Calculated properties

crystal	system	functional	remark	result
Cu2O(100) with 5.6 bridging OH per 100 Å² (model for the native oxide on copper)	reaction O-H* + hexyne → O-(hexyne·H)* (with one of the surface's O pulled off it and onto the C; hexyne = 3-hexyne), A = 1.43 nm² per cell	r²SCAN+rVV10	-	QTAIM charge of the reacting O atom at the transition state -1.10 e; QTAIM charge of the reacting C atom at the transition state -0.25 e
a-Si2N2O (NH2: 1.7 nm⁻², OH: 3.4 nm⁻², NH: 3.4 nm⁻²)	tetrakis(dimethylamido)hafnium adsorbed on a full inhibitor layer of (dimethylamino)trimethylsilane (bound by SiMe3(NMe2) + H* → SiC3H9* + C2H7N; 2.5 per nm²), A = 1.18 nm² per cell	ωB97M-V//r²SCAN+rVV10	not checked against measurements; one patch of a glass that a learned potential made; the slab has a lower form	adsorption energy for molecular (undissociated) adsorption, negative if favorable -0.84 eV
clean (100) surface of TiN	reaction Ru(cymene)(chd) → Ru(chd)* + cymene* (Ru(cymene)(chd) = (1,3-cyclohexadiene)(p-cymene)ruthenium) at a full inhibitor layer of aniline (bound by aniline → C6H6N* + ½ H2; 4.5 per nm²), surface cell area 1.78 nm², p = 10 Pa	transition-state theory on r²SCAN+rVV10	not checked against measurements; a surface atom is drawn up, over an unknown barrier; from a constrained structure, not a true saddle; its electronic state is in doubt; with estimated vibrations	activation energy of the reaction from the adsorbed state, from the local Arrhenius slope at 250 °C 5.62 eV; log10(ν / s⁻¹) of the reaction out of the adsorbed state at 250 °C 12.6; base-10 logarithm of the unimolecular rate constant from the adsorbed state in s⁻¹ at 250 °C -41.5; log10 of the reactive sticking probability at 250 °C -55.5
amorphous TiO2 carrying chemisorbed O-MoO2(acac)* (from MoO2(acac)2 + O-H*, Hacac eliminated), 4.1 OH per nm²	reaction MoO2(acac)* + H2 → MoHO2* + Hacac, surface cell area 1.46 nm², p = 10 Pa	transition-state theory on optB88-vdW//r²SCAN+rVV10	not checked against measurements; a higher saddle may lie on the way; one patch of a glass that a learned potential made; the precursor's own reaction is doubtful	log₁₀ of the net reaction rate per surface site (s⁻¹) at 150 °C, side reactions ignored -18.1; log₁₀ of the net reaction rate per surface site (s⁻¹) at 250 °C, side reactions ignored -13.2; log₁₀ of the net reaction rate per surface site (s⁻¹) at 350 °C, side reactions ignored -10.0; log₁₀ of the net reaction rate per surface site (s⁻¹) at 450 °C, side reactions ignored -7.8
amorphous SiO2 with 4.1×10¹⁴ OH/cm²	tricarbonyl(trimethylenemethane)ruthenium adsorbed on a full inhibitor layer of octylphosphonic acid (bound by OctPO3H2 + OH* → PC8H18O3* + H2O; 4.1 per nm²), less one molecule per cell,, A = 1.45 nm² per cell	transition-state theory on HSE06-D3(BJ)//r²SCAN+rVV10	not checked against measurements; one patch of a glass that a learned potential made; the reference layer relaxed to a lower form; the slab has a lower form; with estimated vibrations	log10 of the molecular desorption rate constant in s⁻¹ at 150 °C 12.4
Cl(0.5 ML, fourfold hollow)/Cu(100) in a c(2×2) structure	reaction MoO2Cl2 → MoO2Cl2 (which only trades Cl with the surface, and is left with no bond to it), surface cell area 1.01 nm², p = 10 Pa	transition-state theory on optB88-vdW//r²SCAN+rVV10	r2SCAN+rVV10 missed its lab check on sticking probabilities; a higher saddle may lie on the way; a product has no bond to the surface, and might desorb; the saddle may be that of another motion	log10 of the back-reaction rate constant in s⁻¹ at 250 °C 5.3
amorphous Al2O3 with 7.2×10¹⁴ OH/cm²	reaction O-H* + MoO2Cl2 → O-MoO2Cl* + HCl at a full inhibitor layer of octylphosphonic acid (bound by OctPO3H2 → OctPO3H2*; 4.5 per nm²), less one molecule per cell,, A = 1.11 nm² per cell	ωB97M-V//r²SCAN+rVV10	not checked against measurements; one patch of a glass that a learned potential made; the reference layer relaxed to a lower form; the slab has a lower form	reaction energy including product desorption, relative to the separated reactants 0.20 eV
native oxide of Co metal (wurtzite CoO(0001) model, 5.7 bridging OH groups per nm²)	reaction C3H9OSi* + H2O → C3H10OSi + OH* at a full inhibitor layer of (dimethylamino)trimethylsilane (bound by SiMe3(NMe2) + H* → SiC3H9* + C2H7N; 2.8 per nm²), A = 1.40 nm² per cell	r²SCAN+rVV10	this method missed its lab check on layers' densities and losses; a higher saddle may lie on the way; includes a rearrangement of the surface; the saddle may be that of another motion; the top comes before the co-reactant splits	activation barrier relative to the adsorbed state 0.72 eV
Ru(0001) with a (2×2) overlayer of 0.25 ML O in hcp hollow sites	reaction [C6H6N]H* + Ru(EtCp)2 → [C6H6N]Ru(EtCp)* + EtCpH (Ru(EtCp)2 = bis(ethylcyclopentadienyl)ruthenium) at a full inhibitor layer of aniline (bound by aniline → C6H6N* + ½ H2; 4.0 per nm²), less one molecule per cell,, A = 1.76 nm² per cell	r²SCAN+rVV10	not checked against measurements	transition-state energy referenced to the reactants at infinite separation 1.67 eV; activation barrier relative to the adsorbed state 2.55 eV; adsorbed-product state energy with respect to the isolated reactants 0.98 eV; reaction energy including product desorption, relative to the separated reactants 1.55 eV
clean (110) facet of W	reaction [C6H5N]H* + Ta(NtBu)(NMe2)3 → [C6H5N]Ta(NtBu)(NMe2)2* + HNMe2 (Ta(NtBu)(NMe2)3 = (tert-butylimido)tris(dimethylamido)tantalum) at a full inhibitor layer of aniline (bound by aniline → C6H6N* + ½ H2; 2.7 per nm²), surface cell area 1.48 nm², p = 10 Pa	transition-state theory on optB88-vdW//r²SCAN+rVV10	not checked against measurements; with estimated vibrations	base-10 logarithm of the unimolecular rate constant from the adsorbed state in s⁻¹ at 250 °C -2.7
amorphous HfO2 at 6.7 OH per nm² with surface O-MoOF3* formed via O-H* + MoOF4 → O-MoOF3* + HF	reaction MoOF3* + H2 → MoHOF2* + HF, A = 1.19 nm² per cell	ωB97M-V//r²SCAN+rVV10	not checked against measurements; one patch of a glass that a learned potential made; the precursor's own reaction is doubtful	adsorbed-product state energy with respect to the isolated reactants 0.89 eV; reaction energy including product desorption, relative to the separated reactants 1.27 eV; byproduct desorption energy, E_des 0.39 eV
hydroxylated monoclinic ZrO2(-111), with 4.5 bridging OH per nm²	reaction MoCl5 → MoCl4* + Cl* at a full inhibitor layer of butanal (bound by butanal + H* → C4H9O*; 3.0 per nm²), less one molecule per cell,, 1.33 nm² cell	r²SCAN+rVV10	not checked against measurements; in the adsorbed product the ligand only bridges to the surface; other bonds change too	adsorbed-product state energy with respect to the isolated reactants -3.31 eV
clean (0001) facet of Co	reaction MoO2Cl2 → MoO2Cl2* (between the inhibitors) at a full inhibitor layer of butanal (bound by butanal → C4H7O* + ½ H2; 6.1 per nm²), less one molecule per cell,, surface cell area 1.47 nm², p = 10 Pa	transition-state theory on r²SCAN+rVV10	not checked against measurements; from a constrained structure, not a true saddle; the inhibitors move aside, over an unknown barrier; the product can fall back, so it assumes a further step that takes 1 s; the reference layer relaxed to a lower form; the top may be a constrained point on the way into the layer; with estimated vibrations	log₁₀ of the net reaction rate per surface site (s⁻¹) at 250 °C, side reactions ignored -2.7; log₁₀ of the net reaction rate per surface site (s⁻¹) at 400 °C, side reactions ignored -2.2; log₁₀ of the net reaction rate per surface site (s⁻¹) at 550 °C, side reactions ignored -2.4
AlN(0001), with NH2 on three in four of the top Al atoms and NH3 on the rest, carrying the product of Mo(cht)(CO)3 → Mo(cht)(CO)2* + CO	reaction Mo(cht)(CO)2* + H2 → Mo(cht)(CO)(H2)* + CO, surface cell area 1.00 nm², p = 10 Pa	transition-state theory on r²SCAN+rVV10	not checked against measurements; the ligand could probably leave far faster unaided; the polar slab has an unscreened field; with estimated vibrations	log₁₀ of the net reaction rate per surface site (s⁻¹) at 150 °C, side reactions ignored -20.4; log₁₀ of the net reaction rate per surface site (s⁻¹) at 250 °C, side reactions ignored -15.8; log₁₀ of the net reaction rate per surface site (s⁻¹) at 350 °C, side reactions ignored -12.7; log₁₀ of the net reaction rate per surface site (s⁻¹) at 450 °C, side reactions ignored -10.4
bare cubic TaN(100), distorted	HfCl4 adsorbed, 1.54 nm² cell	r²SCAN+rVV10	not checked against measurements; the ideal slab's distortion is peculiar to this cell	adsorption energy for molecular (undissociated) adsorption, negative if favorable -4.22 eV
bare Mo(110)	reaction C6H5* + H2 → C6H6 + H* at a full inhibitor layer of C6H6 (bound by C6H6 → C6H5* + ½ H2; 2.6 per nm²), 1.54 nm² cell, gas at 10 Pa	transition-state theory on optB88-vdW//r²SCAN+rVV10	r2SCAN+rVV10 missed its lab check on layers' densities and losses; a lower path may exist	activation energy of the reaction from the adsorbed state, from the local Arrhenius slope at 250 °C 0.59 eV; base-10 logarithm of the unimolecular rate constant from the adsorbed state in s⁻¹ at 250 °C 5.8; log10 of the back-reaction rate constant in s⁻¹ at 250 °C 0.4; log10 of the reactive sticking probability at 250 °C -8.2
OH- and H-passivated Si(100)-(2×1) with one of each on every dimer and the OH groups lined up on a single side of the row	(cyclopentadienyl)tris(dimethylamido)hafnium adsorbed, A = 1.18 nm² per cell	r²SCAN+rVV10	not checked against measurements	adsorption energy for molecular (undissociated) adsorption, negative if favorable -0.99 eV
Cl-covered Si0.5Ge0.5(100)-(2×1) in which both atoms of every dimer carry one Cl each	reaction Si3H8 → SiH(SiH3)2* + H*, A = 1.22 nm² per cell	optB88-vdW//r²SCAN+rVV10	not checked against measurements; one random arrangement of the alloy	adsorbed-product state energy with respect to the isolated reactants 0.05 eV
amorphous InGaZnO4 with 6.9×10¹⁴ OH/cm²	reaction Ru(dmbd)(CO)3 → Ru(dmbd)(CO)2* + CO (Ru(dmbd)(CO)3 = tricarbonyl(2,3-dimethylbutadiene)ruthenium), A = 1.16 nm² per cell	optB88-vdW//r²SCAN+rVV10	r2SCAN+rVV10 missed its lab check on barriers; one patch of a glass that a learned potential made; the slab has a lower form	activation barrier relative to the adsorbed state 1.42 eV; transition-state energy referenced to the reactants at infinite separation 0.40 eV
clean (111) facet of Pt	methoxo(methyl)bis(methylcyclopentadienyl)hafnium adsorbed, A = 1.07 nm² per cell	r²SCAN+rVV10	its electronic state is in doubt	shift in the slab cell's dipole moment caused by adsorption (positive end towards vacuum counted as positive) 1.34 e Å; ΔΦ -2.30 eV; zero-point energy correction to the adsorption energy 0.02 eV; adsorption entropy ΔS_ads at 250 °C and 1 bar, harmonic approximation -216 J/(mol K)
OH-terminated hexagonal La2O3(0001) at a coverage of 10.0 OH nm⁻²	reaction O-H* + Ru(EtCp)2 → O-Ru(EtCp)* + EtCpH (Ru(EtCp)2 = bis(ethylcyclopentadienyl)ruthenium) at a full inhibitor layer of aniline (bound by aniline + OH* → C6H6N* + H2O; 3.3 per nm²), surface cell area 1.20 nm², p = 10 Pa	transition-state theory on rev-vdW-DF2//r²SCAN+rVV10	not checked against measurements; from a constrained structure, not a true saddle; the slab has a lower form; the surface has many forms, and lower ones may exist; with estimated vibrations	base-10 logarithm of the unimolecular rate constant from the adsorbed state in s⁻¹ at 250 °C -40.9
clean C54-TiSi2(001) surface	reaction C2H5O* + H2O → EtOH + OH* at a full inhibitor layer of ethanol (bound by EtOH → C2H5O* + H*; 5.1 per nm²), surface cell area 1.57 nm², p = 10 Pa	transition-state theory on optB88-vdW//r²SCAN+rVV10	r2SCAN+rVV10 missed its lab check on layers' densities and losses; a barrierless path may exist; the reference surface relaxed to a lower form; the saddle may be that of another motion; the slab has a lower form; the surface rearranged as it relaxed	activation energy of the reaction from the adsorbed state, from the local Arrhenius slope at 250 °C 0.17 eV; base-10 logarithm of the unimolecular rate constant from the adsorbed state in s⁻¹ at 250 °C 10.4; log10 of the reactive sticking probability at 250 °C -5.9
disordered RuO2 layer on Ru(0001), with 3.8 OH per nm² (a model of ruthenium's native oxide), carrying the product of O-H* + RuO4 → O-RuO3(OH)*	reaction RuO3(OH)* + H2 → RuHO2(OH)2*, A = 1.57 nm² per cell	r²SCAN+rVV10	not checked against measurements; one patch of a glass that a learned potential made; the reference surface relaxed to a lower form; the surface rearranged as it relaxed	activation barrier relative to the adsorbed state 1.15 eV; transition-state energy referenced to the reactants at infinite separation 1.01 eV
amorphous MoO3 with an OH density of 4.1 nm⁻², as a model of native Mo oxide	reaction O-H* + Ru(EtCp)(dmpd) → O-Ru(EtCp)* + Hdmpd (Ru(EtCp)(dmpd) = (2,4-dimethylpentadienyl)(ethylcyclopentadienyl)ruthenium), A = 1.46 nm² per cell	optB88-vdW//r²SCAN+rVV10	not checked against measurements; one patch of a glass that a learned potential made	reaction energy including product desorption, relative to the separated reactants -0.28 eV
bare (010) surface plane of NiSi (Pnma indexing, shortest cell edge along b)	reaction Ru(EtCp)2 → Ru(EtCp)* + EtCp* (Ru(EtCp)2 = bis(ethylcyclopentadienyl)ruthenium) at a full inhibitor layer of aniline (bound by aniline → C6H6N* + H*; 2.7 per nm²), less one molecule per cell,, A = 1.13 nm² per cell	optB88-vdW//r²SCAN+rVV10	not checked against measurements; crowded by its periodic images; from a constrained structure, not a true saddle; the slab has a lower form	activation barrier relative to the adsorbed state 1.49 eV
bare (001) surface of tetragonal β-Mo2N-type W2N	reaction Ru(EtCp)2 → C14H17Ru* + H* (by C-H scission, on the surface's metal atoms; Ru(EtCp)2 = bis(ethylcyclopentadienyl)ruthenium) at a full inhibitor layer of (dimethylamino)trimethylsilane (bound by SiMe3(NMe2) → SiC5H14N* + ½ H2; 2.0 per nm²), less one molecule per cell,, A = 1.46 nm² per cell	r²SCAN+rVV10	not checked against measurements; its electronic state is in doubt; the slab has a lower form	adsorbed-product state energy with respect to the isolated reactants -1.94 eV